compound  symmetry  case  functional  calculated minimum direct band gap [eV]
TiSiC2  P-4m2, no. 115  4.5 GPa  r²SCANh  1.496
Al4PAs2Sb  I-42m  +3% uniaxial strain along [100], other dimensions held  DD-RSH-CAM  1.731